Computed values

DFT-r2SCAN predicts that CaNiGa2 [Cmcm] has a 3d orbital population per Ni atom (occupied states) of 8.9, a DOS-weighted average of E − EF over occupied Ni 3d states of -1.93 eV, a 4s orbital population per Ga atom (occupied states) of 1.3, a DOS-weighted average of E − EF over occupied Ga 4s states of -6.42 eV, a 4p orbital population per Ga atom (occupied states) of 2.5 and a DOS-weighted average of E − EF over occupied Ga 4p states of -2.88 eV.